Calculated properties

## cubic Br₆Na₂Zr in Fm3̄m
r²SCAN+D3(BJ) results
remark: without LO-TO splitting
highest Γ-point phonon frequency: 237 cm^-1